Simulation summary

compound, case, theory, remark, Hf 4f7/2 core-electron binding energy (CEBE) from the adsorbate-free substrate's vacuum level on a scale anchored to one measured line [eV]
hydroxylated m-HfO2(-111) with terminal and bridging OH coverages of 2.3 and 2.3 nm⁻², "surface Hf atom (bonded to 7 O and H; 2.0 Å below the adsorbate-free surface's top heavy atom) beside intact adsorbed trisilylamine, coverage 0.76 per nm²", r²SCAN ΔSCF on r²SCAN+rVV10 geometries, "its lab check passed, but had no case like this; its calibration, in a metal, may not carry over; less sure for a transition metal in a compound", 21.52